Simulation summary

We ran v2-sregTM on tetragonal Al8 Ni1 in No. 139 and found that its N(E) within ~0.4 eV of E_F is 0.429 states/eV per atom. We ran r2SCAN+rVV10 on tetragonal Pt2 Ti1 V5 in No. 115 and found that its volume is 13.9 Å³ per atom. When a neutral missing silicon atom (v(Si)) (site 4 of 4) in rhombohedral Co7 Ru1 Si8 in No. 146 (vs. pure elements, 32 atoms/cell) is calculated with PET-OMat-S (machine-learned potential), the defect formation enthalpy ΔH_f is 2.40 eV. When tetragonal ordered Mg0.5Zn0.5Hf0.5Zr0.5(110) in No. 99 (4.4 Å thick) is calculated with r2SCAN+SOC, the N(E) within ~0.2 eV of E_F is 1.155 states/eV per atom. When orthorhombic Mo1 N2 Zr1 in No. 62 is calculated with PBEsol, the Debye temperature from elastic constants is 666.3 K. We ran HSE06 on cubic Ag1 Hf1 In1 Pd1(110) in No. 216 (11.6 Å thick) (remark: doubtful: it includes the strain energy of another functional's geometry) and found that its surface energy σ is 1.37 J/m2. When hexagonal As1 Au1 Eu1(11-20) in No. 194 (4.4 Å thick) is calculated with HISS (remark: doubtful), the electron affinity (EA) is 3.36 eV. When Tl4C2SeS5 in C2 is calculated with r2SCAN, the density ρ is 5.732 g/cm³, the ⟨d_NN⟩ is 2.191 Å, the a-axis length is 11.02 Å, the length of lattice vector b is 6.847 Å, the c-axis lattice parameter is 9.414 Å and the β (conventional cell) is 118.2 deg. We ran HSE06 on monoclinic Cd4 Se5 Te1 Zn2 in No. 8 and found that its calculated largest eigenvalue gap in the neighborhood of the Fermi level is 1.564 eV and its calculated highest occupied to lowest unoccupied eigenvalue gap is 1.564 eV. We ran HSE06 on tetragonal Ag1 In5(110) in No. 123 (9.2 Å thick) (remark: doubtful) and found that its N(E) within ~0.2 eV of E_F is 0.376 states/eV per atom. When a neutral selenium antisite on the carbon site (Se(C)) in a sheet of C1 Se3 Ta3 (vs. pure elements, 28 atoms/cell) is calculated with r2SCAN, the defect formation enthalpy ΔH_f is 2.72 eV. We ran PBEsol on a neutral Ru-on-Mg antisite in MgRuNiGa in Pmmm (32-atom cell, from the pure elements) and found that its defect formation enthalpy ΔH_f is 0.99 eV. When In3Se4 in R-3m is calculated with LDA, the N(E) within ~0.4 eV of E_F is 0.184 states/eV per atom. When BaPt2InSn in P21/m is calculated with HSE06, the calculated electronic band gap is 0.00 eV. We ran r2SCAN on Ca3MgCuSe5 in Imm2 and found that its density ρ is 4.276 g/cm³, its ⟨d_NN⟩ is 2.793 Å, its a-axis length is 4.027 Å, its length of lattice vector b is 5.762 Å, its c-axis lattice parameter is 20.18 Å and its mean bond length at the Mg site for 6-fold coordination is 2.837 Å. We ran optB88-vdW on a boron atom occupying a silicon lattice site (B(Si)) (next to 3 Ge and 1 Sn) in rhombohedral ordered Si0.5Ge0.25Sn0.25 in No. 166 (substituted fraction x = 1/16) and found that its N(E) within ~0.4 eV of E_F is 0.106 states/eV per atom. When tetragonal Ni1 Rh8(110) in No. 139 (5.6 Å thick) is calculated with HSE03 (remark: doubtful: it includes the strain energy of another functional's geometry), the surface energy σ is 2.43 J/m2. We ran WC on monoclinic Ca1 F4 Mg1 in No. 15 and found that its calculated largest eigenvalue gap in the neighborhood of the Fermi level is 6.946 eV and its calculated highest occupied to lowest unoccupied eigenvalue gap is 6.946 eV. We ran r2SCAN+SOC on the (11-20) surface of Sc2AuGa3 in P3m1 (10.8 Å film) (remark: doubtful: it includes the strain energy of another functional's geometry) and found that its surface energy σ is 1.49 J/m2. When a lead atom occupying an antimony lattice site (Pb(Sb)) in rhombohedral Ba1 Rh2 Sb1 in No. 166 (substituted fraction x = 1/8) is calculated with HSE06, the ΔE_sub is 1.28 eV. When In3AlSbP2As in Ima2 is calculated with vdW-DF3-opt2 (remark: doubtful: it includes the strain energy of another functional's geometry), the ΔH_f is -0.19 eV per atom. We ran HSE06 on SnGe7Se8 in Pm and found that its calculated largest eigenvalue gap in the neighborhood of the Fermi level is 1.334 eV and its calculated highest occupied to lowest unoccupied eigenvalue gap is 1.334 eV. When a neutral missing silicon atom (v(Si)) in cubic Co3 Si1 in No. 221 (32-atom simulation cell) is calculated with r2SCAN, the average outward breathing displacement of the defect's nearest neighbours is -0.015 Å and the max. displacement of host atoms is 0.015 Å. We ran PBEsol on tetragonal ordered Mg0.25Cd0.25Zn0.5Te in No. 82 and found that its calculated largest eigenvalue gap in the neighborhood of the Fermi level is 1.317 eV and its calculated highest occupied to lowest unoccupied eigenvalue gap is 1.317 eV.